Simulation summary

r²SCAN predicts that tantalum metal [Im-3m, no. 229] ([111] tensile test under a steady hydrostatic tensile preload of 2 GPa, otherwise free to deform, stress and strain zeroed after preloading) (remark: the structure may change to another form before the highest stress) has a transverse strain ε_[1-10] under an applied tensile strain of 9.4% of -3.1 %, a transverse strain ε_[1-10] under an applied tensile strain of 10% of -3.4 %, a transverse strain ε_[1-10] under an applied tensile strain of 12.5% of -4.1 %, a transverse strain ε_[1-10] under an applied tensile strain of 15% of -4.7 % and a transverse strain ε_[1-10] under an applied tensile strain of 17.5% of -5.2 %.
r²SCAN predicts that nickel monosilicide [Pnma, no. 62] (MnP structure with b < a < c, under uniaxial tensile stress in the [100] direction) has a transverse strain ε_[010] under an applied tensile strain of 1% of -0.9 %, a transverse strain ε_[010] under an applied tensile strain of 2.5% of -2.3 %, a transverse strain ε_[010] under an applied tensile strain of 3.1% of -2.7 %, a transverse strain ε_[010] under an applied tensile strain of 3.8% of -3.3 % and a transverse strain ε_[010] under an applied tensile strain of 4.1% of -3.7 %.
r²SCAN predicts that moly disilicide [I4/mmm, no. 139] (C11b structure, uniaxial compression along [001], all other stress components relaxed) has a lateral strain ε_lat normal to the plane containing the load axis and [100] at 0.8% longitudinal compressive strain of 0.1 %, a lateral strain ε_lat normal to the plane containing the load axis and [100] at 2% longitudinal compressive strain of 0.4 %, a lateral strain ε_lat normal to the plane containing the load axis and [100] at 4% longitudinal compressive strain of 0.7 %, a lateral strain ε_lat normal to the plane containing the load axis and [100] at 6% longitudinal compressive strain of 1.1 %, a lateral strain ε_lat normal to the plane containing the load axis and [100] at 8% longitudinal compressive strain of 1.6 % and a lateral strain ε_lat normal to the plane containing the load axis and [100] at 10% longitudinal compressive strain of 2.1 %.
r²SCAN gives gallium(III) nitride [P6_3mc, no. 186] (wurtzite phase, tensile loading along [2-1-10] at a fixed pressure of −2 GPa, remaining stresses relaxed, stress and strain measured from the hydrostatically loaded crystal) a lateral strain normal to both the tensile axis and [0001] at 1% elongation of -0.3 %, a lateral strain normal to both the tensile axis and [0001] at 2.5% elongation of -0.8 %, a lateral strain normal to both the tensile axis and [0001] at 5% elongation of -1.6 %, a lateral strain normal to both the tensile axis and [0001] at 7.5% elongation of -2.4 %, a lateral strain normal to both the tensile axis and [0001] at 10% elongation of -3.2 % and a lateral strain normal to both the tensile axis and [0001] at 12.5% elongation of -4.1 %.
r²SCAN gives boron nitride [F-43m, no. 216] (stretched along [100], otherwise unconstrained) a lateral strain normal to both the tensile axis and [010] at 1% elongation of -0.2 %, a lateral strain normal to both the tensile axis and [010] at 2.5% elongation of -0.4 %, a lateral strain normal to both the tensile axis and [010] at 5% elongation of -0.7 %, a lateral strain normal to both the tensile axis and [010] at 7.5% elongation of -0.9 %, a lateral strain normal to both the tensile axis and [010] at 10% elongation of -1.1 % and a lateral strain normal to both the tensile axis and [010] at 12.5% elongation of -1.2 %.
r²SCAN predicts that tungsten silicide [I4/mmm, no. 139] (C11b-type structure, tensile axis [100], uniaxial stress state) has a transverse strain ε_[010] under an applied tensile strain of 1% of -0.2 %, a transverse strain ε_[010] under an applied tensile strain of 2.5% of -0.6 %, a transverse strain ε_[010] under an applied tensile strain of 5% of -1.1 %, a transverse strain ε_[010] under an applied tensile strain of 7.5% of -1.6 %, a transverse strain ε_[010] under an applied tensile strain of 10% of -2.2 % and a transverse strain ε_[010] under an applied tensile strain of 12.5% of -2.8 %.
r²SCAN gives titanium mononitride [Fm-3m, no. 225] (uniaxial tension along [111] superimposed on a constant hydrostatic pressure of 4 GPa, other stress components relaxed, stress and strain relative to the hydrostatic state) (remark: past the first instability in r2SCAN) a transverse strain ε_[1-10] under an applied tensile strain of 32.5% of -4.1 %, a transverse strain ε_[1-10] under an applied tensile strain of 35% of -4.2 %, a transverse strain ε_[1-10] under an applied tensile strain of 37.5% of -4.3 %, a transverse strain ε_[1-10] under an applied tensile strain of 40% of -4.4 %, a transverse strain ε_[1-10] under an applied tensile strain of 42.5% of -4.6 % and a transverse strain ε_[1-10] under an applied tensile strain of 45% of -4.8 %.
r²SCAN predicts that lithium metatantalate [R3c, no. 161] (LiNbO3 structure, under uniaxial tensile stress along [10-10]) has a lateral strain normal to both the tensile axis and [-12-10] at 1% elongation of -0.2 %, a lateral strain normal to both the tensile axis and [-12-10] at 2.5% elongation of -0.6 %, a lateral strain normal to both the tensile axis and [-12-10] at 5% elongation of -1.1 %, a lateral strain normal to both the tensile axis and [-12-10] at 7.5% elongation of -1.5 %, a lateral strain normal to both the tensile axis and [-12-10] at 8.8% elongation of -1.6 % and a lateral strain normal to both the tensile axis and [-12-10] at 9.5% elongation of -1.6 %.
r²SCAN predicts that aluminium nitride [P6_3mc, no. 186] (WZ, [0001] tension, other σij = 0) has a lateral strain normal to both the tensile axis and [2-1-10] at 1% elongation of -0.2 %, a lateral strain normal to both the tensile axis and [2-1-10] at 2.5% elongation of -0.4 %, a lateral strain normal to both the tensile axis and [2-1-10] at 5% elongation of -0.8 %, a lateral strain normal to both the tensile axis and [2-1-10] at 7.5% elongation of -1.0 %, a lateral strain normal to both the tensile axis and [2-1-10] at 10% elongation of -1.2 % and a lateral strain normal to both the tensile axis and [2-1-10] at 12.5% elongation of -1.3 %.
r²SCAN gives TaN [P-6m2] (WC-type structure, in tension along [0001], other stresses relaxed) a lateral strain normal to both the tensile axis and [2-1-10] at 1% elongation of -0.2 %, a lateral strain normal to both the tensile axis and [2-1-10] at 2.5% elongation of -0.4 %, a lateral strain normal to both the tensile axis and [2-1-10] at 5% elongation of -0.7 %, a lateral strain normal to both the tensile axis and [2-1-10] at 7.5% elongation of -1.0 %, a lateral strain normal to both the tensile axis and [2-1-10] at 10% elongation of -1.3 % and a lateral strain normal to both the tensile axis and [2-1-10] at 12.5% elongation of -1.5 %.
r²SCAN gives molybdenum [Im-3m, no. 229] ([111] compression with full transverse and shear relaxation) (remark: past the first instability in r2SCAN) a lateral strain ε_lat normal to the plane containing the load axis and [1-10] at 12% longitudinal compressive strain of 4.2 %, a lateral strain ε_lat normal to the plane containing the load axis and [1-10] at 14% longitudinal compressive strain of 5.1 %, a lateral strain ε_lat normal to the plane containing the load axis and [1-10] at 16% longitudinal compressive strain of 6.0 %, a lateral strain ε_lat normal to the plane containing the load axis and [1-10] at 18% longitudinal compressive strain of 7.2 %, a lateral strain ε_lat normal to the plane containing the load axis and [1-10] at 20% longitudinal compressive strain of 8.5 % and a lateral strain ε_lat normal to the plane containing the load axis and [1-10] at 22% longitudinal compressive strain of 9.6 %.
r²SCAN predicts that gallium(III) arsenide [F-43m, no. 216] (stretched along [211], otherwise unconstrained) has a transverse strain ε_[01-1] under an applied tensile strain of 1% of -0.3 %, a transverse strain ε_[01-1] under an applied tensile strain of 2.5% of -0.7 %, a transverse strain ε_[01-1] under an applied tensile strain of 5% of -1.2 %, a transverse strain ε_[01-1] under an applied tensile strain of 7.5% of -1.6 %, a transverse strain ε_[01-1] under an applied tensile strain of 10% of -1.9 % and a transverse strain ε_[01-1] under an applied tensile strain of 12.5% of -2.2 %.
r²SCAN predicts that Ga2O3 [C2/m] (β-gallia-type structure, axes b < c < a, β = 104°, in compression along [010], other stresses relaxed) (remark: past the first instability in r2SCAN) has a lateral strain ε_lat normal to the plane containing the load axis and [100] at 24% longitudinal compressive strain of 2.5 %, a lateral strain ε_lat normal to the plane containing the load axis and [100] at 26% longitudinal compressive strain of 2.8 %, a lateral strain ε_lat normal to the plane containing the load axis and [100] at 28% longitudinal compressive strain of 3.5 % and a lateral strain ε_lat normal to the plane containing the load axis and [100] at 30% longitudinal compressive strain of 4.4 %.
r²SCAN predicts that an ordered alloy with boron at a site fraction x = 1/32 on the silicon sublattice of elemental silicon [Fd-3m, no. 227] (I-43m Si31B cell, zero net charge, [111] tensile loading, transverse and shear stresses relaxed) has a lateral strain normal to both the tensile axis and [1-10] at 1% elongation of -0.2 %, a lateral strain normal to both the tensile axis and [1-10] at 2.5% elongation of -0.5 %, a lateral strain normal to both the tensile axis and [1-10] at 5% elongation of -0.9 %, a lateral strain normal to both the tensile axis and [1-10] at 7.5% elongation of -1.2 %, a lateral strain normal to both the tensile axis and [1-10] at 10% elongation of -1.4 % and a lateral strain normal to both the tensile axis and [1-10] at 12.5% elongation of -1.6 %.
PBEsol predicts that nickel [Fm-3m, no. 225] (stretched along [110], otherwise unconstrained) has a lateral strain normal to both the tensile axis and [001] at 10% elongation of 0.2 % and a lateral strain normal to both the tensile axis and [001] at 12.5% elongation of 0.4 %.
r²SCAN predicts that platinum dialuminide [Fm-3m, no. 225] (CaF2 prototype, tensile axis ∥ [100], all other σij = 0) has a lateral strain normal to both the tensile axis and [010] at 1% elongation of -0.4 %, a lateral strain normal to both the tensile axis and [010] at 2.5% elongation of -1.0 %, a lateral strain normal to both the tensile axis and [010] at 5% elongation of -1.9 % and a lateral strain normal to both the tensile axis and [010] at 7.5% elongation of -2.8 %.
r²SCAN gives niobium mononitride [Fm-3m, no. 225] (stretched along [111], otherwise unconstrained) (remark: in r2SCAN the structure is unstable, or nearly so, even before it's strained) a lateral strain normal to both the tensile axis and [1-10] at 60% elongation of -9.4 %.
r²SCAN gives InP [F-43m] (in tension along [111], other stresses relaxed) a lateral strain normal to both the tensile axis and [1-10] at 15% elongation of -2.0 %, a lateral strain normal to both the tensile axis and [1-10] at 16.4% elongation of -2.0 %, a lateral strain normal to both the tensile axis and [1-10] at 17.5% elongation of -2.0 %, a lateral strain normal to both the tensile axis and [1-10] at 18.8% elongation of -1.9 % and a lateral strain normal to both the tensile axis and [1-10] at 20% elongation of -1.8 %.
r²SCAN predicts that SrTiO3 [Pm-3m] (cubic perovskite structure, in tension along [110], other stresses relaxed) (remark: in r2SCAN the structure is unstable, or nearly so, even before it's strained; run without spin, though a magnetic state lies lower at the highest stress) has a transverse strain ε_[001] under an applied tensile strain of 45% of -4.4 %, a transverse strain ε_[001] under an applied tensile strain of 47.5% of -4.4 % and a transverse strain ε_[001] under an applied tensile strain of 50% of -4.2 %.
r²SCAN predicts that NiAl [Pm-3m] (in tension along [211], other stresses relaxed) has a transverse strain ε_[01-1] under an applied tensile strain of 21.9% of -12.0 %, a transverse strain ε_[01-1] under an applied tensile strain of 22.5% of -12.4 %, a transverse strain ε_[01-1] under an applied tensile strain of 23.8% of -13.5 % and a transverse strain ε_[01-1] under an applied tensile strain of 25% of -14.8 %.
r²SCAN gives calcium difluoride [Fm-3m, no. 225] (CaF2 prototype, tensile axis ∥ [100], all other σij = 0) (remark: past the first instability in r2SCAN) a lateral strain normal to both the tensile axis and [010] at 42.5% elongation of -1.1 %, a lateral strain normal to both the tensile axis and [010] at 45% elongation of -0.6 %, a lateral strain normal to both the tensile axis and [010] at 47.5% elongation of -0.1 %, a lateral strain normal to both the tensile axis and [010] at 50% elongation of 0.4 %, a lateral strain normal to both the tensile axis and [010] at 52.5% elongation of 1.0 % and a lateral strain normal to both the tensile axis and [010] at 55% elongation of 1.6 %.
r²SCAN gives gallium(III) phosphide [F-43m, no. 216] (stretched along [110], otherwise unconstrained) a transverse strain ε_[001] under an applied tensile strain of 30% of -15.9 % and a transverse strain ε_[001] under an applied tensile strain of 32.5% of -18.1 %.
r²SCAN gives LN [R3c, no. 161] (LiNbO3 prototype, [10-10] compression, all other stresses zero) a [-12-10] lateral strain at a longitudinal compressive strain of 12% of 2.3 %, a [-12-10] lateral strain at a longitudinal compressive strain of 14% of 2.6 % and a [-12-10] lateral strain at a longitudinal compressive strain of 16% of 2.9 %.
r²SCAN gives barium titanium oxide [P4mm, no. 99] (tetragonal perovskite structure, in tension along [110], other stresses relaxed) (remark: in r2SCAN the structure is unstable, or nearly so, even before it's strained) a lateral strain normal to both the tensile axis and [001] at 45% elongation of 2.0 %, a lateral strain normal to both the tensile axis and [001] at 47.5% elongation of 2.0 %, a lateral strain normal to both the tensile axis and [001] at 50% elongation of 1.9 % and a lateral strain normal to both the tensile axis and [001] at 52.5% elongation of 1.8 %.